Formula	Case	Method	Remark	Result
one F atom on free-standing monolayer h-BN with a Stone–Wales defect	the relaxed defect's two sides differ, and one is called the upper, at its deepest site	r²SCAN+rVV10	bonds of the sheet break open; new bonds form within the sheet; the atom heals the defect	guest height above the sheet's central plane 1.79 Å; atoms-in-molecules (Bader) charge of the fluorine atom -0.84 e; m_F within the PAW augmentation sphere 0.03 Bohr magnetons; minimum interatomic distance d_min between guest fluorine and the sheet's boron 1.44 Å; maximum atomic displacement in the sheet 1.04 Å; total spin magnetic moment 1 Bohr magnetons
Cs adatom on a free-standing 1T-TiS₂ monolayer containing a single top-layer S vacancy	adsorbed state for incidence from below	r²SCAN+rVV10	this method missed its lab check	z − z_mid, with z_mid the mid-plane of the sheet -4.05 Å
single Zr atom on bicrystalline freestanding monolayer h-BN, 21.8° tilt boundary, 5-7 ring structure with N-N bonds	at the minimum-energy position	r²SCAN+rVV10	-	z − z_mid, with z_mid the mid-plane of the sheet 1.43 Å; electrons lost by Zr according to Bader charge analysis 1.99 e; Hirshfeld-partitioned spin magnetization on Zr 0.00 Bohr magnetons; total magnetic moment 0.0 Bohr magnetons; minimum Zr–N separation 1.98 Å; minimum Zr–B separation 2.30 Å
single Ti atom on freestanding 1H-MoTe₂ monolayer with one Te vacancy in the top Te layer	adsorbed state for incidence from below	r²SCAN+rVV10	this method missed its lab check	z − z_mid, with z_mid the mid-plane of the sheet -3.39 Å
single Sc atom on bicrystalline freestanding monolayer h-BN, 21.8° tilt boundary, 5-7 ring structure with N-N bonds	deposited from above, final relaxed position	r²SCAN+rVV10	this method missed its lab check	z − z_mid, with z_mid the mid-plane of the sheet 2.11 Å
one Sr atom on free-standing monolayer h-BN with a Stone-Wales defect	where it lands from above	r²SCAN+rVV10	this method missed its lab check; the atom heals the defect	z − z_mid, with z_mid the mid-plane of the sheet 2.24 Å
one Cs atom on a free-standing GaSe monolayer missing one Se atom from its upper face	adsorbed state for incidence from below	r²SCAN+rVV10	this method missed its lab check	z − z_mid, with z_mid the mid-plane of the sheet -5.18 Å
one Y atom on free-standing monolayer 1T-TiS2 with one S vacancy in the upper face	where it lands from below	r²SCAN+rVV10	this method missed its lab check	z − z_mid, with z_mid the mid-plane of the sheet -2.73 Å
single Nb atom on bicrystalline freestanding monolayer h-BN, 21.8° tilt boundary, 5-7 ring structure with N-N bonds	at the minimum-energy position	r²SCAN+rVV10	-	z − z_mid, with z_mid the mid-plane of the sheet -1.28 Å; electrons lost by Nb according to Bader charge analysis 1.68 e; Hirshfeld-partitioned spin magnetization on Nb 0.92 Bohr magnetons; total magnetic moment 1 Bohr magnetons; minimum Nb–N separation 1.95 Å; minimum Nb–B separation 2.20 Å